* Mo3IrO8 (R-3), -2.4% biaxial strain in the (0001) plane: r2SCAN magnetic moment 0.41 μB/atom